Task: estimate the DFT-HSE06 result for the complex formed by a nitrogen substitutional on oxygen and an antimony substitutional on tin in tetragonal rutile SnO2 (charge +1, spin 1/2, about Cs symmetry, nucleus: Sb with 5 O at 1.98 to 2.01 Å and 1 N at 2.07 Å, part of the defect, 2.07 Å from the atom with the most spin) (remark: the isotropic part lacks core polarization).
Answer: principal ¹²¹Sb hyperfine value (smallest in size) -234 MHz, principal ¹²¹Sb hyperfine value (middle in size) -238 MHz and principal ¹²¹Sb hyperfine value (largest in size) -265 MHz